Relaxed structures from a DFT study of 4H-SiC (P63mc) with Se on 6.25% of the Si sites (3.0×10²¹ cm⁻³); periodic array of neutral dopants, site beside 4 C (quasi-cubic), at the undoped r2SCAN lattice

They can include metastable forms, forms that only their symmetry keeps from distorting, and reference structures, such as a clean host or a free molecule. Many lattices were held, and may come from another functional.

A doped cell (Si15C16Se), relaxed in r2SCAN on the undoped crystal's lattice:
{"group": "P3m1", "cell": {"a": 6.156, "c": 10.077}, "sites": [["C", "1a", 0, 0, 0.2027], ["C", "1a", 0, 0, 0.6897], ["C", "1b", "1/3", "2/3", 0.9363], ["C", "1c", "2/3", "1/3", 0.4376], ["C", "3d", 0.0001, 0.5, 0.1874], ["C", "3d", 0.0013, 0.5007, 0.685], ["C", "3d", 0.1671, 0.3342, 0.4389], ["C", "3d", 0.3649, 0.1824, 0.932], ["Se", "1a", 0, 0, 0.0057], ["Si", "1a", 0, 0, 0.5006], ["Si", "1b", "1/3", "2/3", 0.7479], ["Si", "1c", "2/3", "1/3", 0.2502], ["Si", "3d", 0.0005, 0.5003, 0.4997], ["Si", "3d", 0.002, 0.501, 0.0003], ["Si", "3d", 0.1689, 0.3378, 0.2527], ["Si", "3d", 0.3388, 0.1694, 0.7473]]}

A doped cell (Si15C16Se), relaxed in r2SCAN on the undoped crystal's lattice:
{"group": "P3m1", "cell": {"a": 6.156, "c": 10.077}, "sites": [["C", "1a", 0, 0, 0.1878], ["C", "1a", 0, 0, 0.6869], ["C", "1b", "1/3", "2/3", 0.9336], ["C", "1c", "2/3", "1/3", 0.465], ["C", "3d", 0.0028, 0.5014, 0.6901], ["C", "3d", 0.0269, 0.5134, 0.1797], ["C", "3d", 0.1671, 0.3342, 0.4384], ["C", "3d", 0.3327, 0.1664, 0.9378], ["Se", "1c", "2/3", "1/3", 0.2438], ["Si", "1a", 0, 0, 0.0001], ["Si", "1a", 0, 0, 0.5], ["Si", "1b", "1/3", "2/3", 0.7506], ["Si", "3d", 0.0024, 0.5012, 0.5042], ["Si", "3d", 0.0036, 0.5018, 0.995], ["Si", "3d", 0.1662, 0.3325, 0.251], ["Si", "3d", 0.3329, 0.1665, 0.75]]}

A doped cell (16 C, 1 Se and 15 Si atoms), relaxed in r2SCAN on the undoped crystal's lattice:
32
Lattice="6.1556 0 0 -3.0778 5.3309 0 0 0 10.0772" pbc="T T T"
Si -1.514 2.68 0.007
Se 0.097 0.056 0.129
C 1.501 2.629 1.881
C 4.593 2.652 1.893
C -0.05 5.316 1.881
C 2.985 5.278 2.057
Si 3.048 1.759 2.523
Si -0.036 1.771 2.561
Si -1.562 4.414 2.561
Si 1.455 4.394 2.557
C -0.016 1.772 4.434
C 3.063 1.769 4.411
C -1.551 4.431 4.434
C 1.518 4.43 4.417
Si 1.526 2.672 5.036
Si -0.001 5.317 5.036
Si 4.599 2.656 5.057
Si 3.065 5.323 5.059
C -1.539 2.665 6.94
C 1.545 2.707 6.884
C 0.039 5.315 6.884
C 0.038 0.022 6.951
Si 1.636 0.945 7.506
Si 0.009 3.559 7.535
Si 4.628 0.888 7.554
Si 3.083 3.564 7.554
C 2.035 1.175 9.223
C 0.014 3.562 9.438
C 4.629 0.897 9.464
C 3.091 3.56 9.464
Si 3.12 0.01 10.06
Si 1.569 2.696 10.06
